{"formula": "the reaction CF3C(O)2CHC(O)O* → CF3C(O)2CHCO* + O* on Cu(111)", "xc": "harmonic transition-state theory on rev-vdW-DF2", "remark": "this method missed its lab check on barriers", "log10 k_fwd (s⁻¹) at 200 °C": 5.7, "log10 k_fwd (s⁻¹) at 300 °C": 7.1, "log10 k_fwd (s⁻¹) at 400 °C": 8.1, "log10 of the reverse rate constant in s⁻¹ at 300 °C, per site at unit coverages": 9.1}
{"formula": "bare W(110) slab", "case": "reaction Mo(NtBu)2(NMe2)2 → C12H29MoN4* + H* (by C-H scission; Mo(NtBu)2(NMe2)2 = bis(tert-butylimido)bis(dimethylamido)molybdenum), 1.48 nm² slab cell, gas phase at 10 Pa", "xc": "transition-state theory on optB88-vdW//r2SCAN+rVV10", "remark": "r2SCAN+rVV10 missed its lab check on sticking probabilities; with estimated vibrations", "log10(net TOF / s⁻¹) at 150 °C, without competing reactions": 4.2, "log10(net TOF / s⁻¹) at 250 °C, without competing reactions": 4.1, "log10(net TOF / s⁻¹) at 350 °C, without competing reactions": 4.1, "log10(net TOF / s⁻¹) at 450 °C, without competing reactions": 4.0}
{"formula": "reaction Ru(cymene)(chd)* + O* → Ru(cyclo[C(CH(CH3)2)CHCHC(CH2)CHCH])(chd)* + OH* on Ru(0001)", "case": "chd: 1,3-cyclohexadiene, cymene: p-cymene", "xc": "r2SCAN+rVV10//rev-vdW-DF2", "remark": "this method puts whole depositions too far uphill", "ΔE_r (each adsorbed species calculated separately) [eV]": -2.34}
{"formula": "an isolated pair of neutral Ge and Ag atoms", "case": "lowest electronic state found, spin-unrestricted", "xc": "scalar-relativistic r2SCAN", "N_α − N_β at R = 2.2 Å": 1}
{"formula": "aminated monoclinic HfO2(001) with bridging NH2 and OH densities of 3.8 and 3.8 nm⁻²", "case": "etch step *Hf + *OH + HF(g) + HF(g) → *Hf-F + HF(g) + H2O(g) (HF turning OH into H2O, with a second HF as the proton's relay), 1.06 nm² surface cell", "xc": "HSE06-D3(BJ)//r2SCAN+rVV10", "remark": "not checked against measurements; no saddle was found; other bonds change too; the surface is metastable, as it has a lower form", "overall activation energy with desorption included, taken as the largest climb from any state to a later one [eV]": 1.84}
{"formula": "lone Co adatom on a suspended 1T-PtSe2 sheet, one layer thick, with a single Pt vacancy", "case": "relaxed adsorption geometry, approach from above", "xc": "r2SCAN+rVV10", "QTAIM charge of Co [e]": 0.56, "minimum Co–Se distance [Å]": 2.36}
{"formula": "the reaction CH3CH2NHCH3* → CH3NHCH2CH2* + H* on Ni(111)", "xc": "RPBE//rev-vdW-DF2", "E_TS − E_IS, with the adsorbed reactant as initial state [eV]": 1.00, "energy of the activated complex relative to the reactant in the gas phase [eV]": 0.86}
{"formula": "an extra Rh atom in amorphous Ta50N32O18", "case": "relaxed from the largest voids, mean over sites", "xc": "r²SCAN", "remark": "a learned potential made the glass", "net Bader charge on Rh in the relaxed resting position [e]": -0.75, "Bader volume of Rh at its equilibrium site [Å^3]": 19.0, "local moment on the Rh atom at its resting site [μ_B]": 0.0, "nearest-neighbor distance of Rh in the relaxed structure [Å]": 2.16}
{"formula": "dissociation of adsorbed CH2CH(CH2)O into adsorbed CH2CHCH2 and O on Ir(211)", "xc": "rev-vdW-DF2", "stretched C-O bond length in the TS geometry (bond breaking) [Å]": 2.03, "abs(ν_imag) at the TS, rigid slab [cm-1]": 383, "transition-state net Bader charge of the adsorbate [e]": -0.68, "ΔZPE‡ (forward) [eV]": -0.06}
{"formula": "aluminum segregated at the Mo(110)∥TiN(001) coincidence interface", "case": "0.84 nm² of interface per solute atom, surface cell ratio 12:10, relative rotation 26.2°, residual TiN strain -1.9% / -4.1%", "xc": "RPBE", "remark": "the same calculation in r2SCAN missed its lab check; an idealized interface, with no sites tried inside the TiN; the fracture surfaces are metastable", "Rice-Wang change in work of separation per solute atom, solute on the TiN fracture surface (negative if embrittling) [eV]": 1.88}
{"formula": "dissociation of adsorbed BHCl2 into adsorbed BHCl and Cl on Rh(211)", "xc": "r2SCAN+rVV10//rev-vdW-DF2", "remark": "the same calculation in rev-vdW-DF2 missed its lab check; the slab's lower magnetic state isn't used", "E_TS − E_IS, with the adsorbed reactant as initial state [eV]": 0.16, "energy of the activated complex relative to the reactant in the gas phase [eV]": -2.27}
{"formula": "a parallel bilayer of MoSe2 on WSe2 in AbA CaC stacking", "case": "sites lettered from the bottom, anions in capitals, strained to a common lattice, in an applied vertical field D/ε0, positive upward, atoms held fixed", "xc": "r2SCAN+rVV10", "remark": "not checked against measurements", "α_⊥/(ε_0A) (electronic polarizability normalized by area A, slope of potential step vs. field) [Å]": 11.10}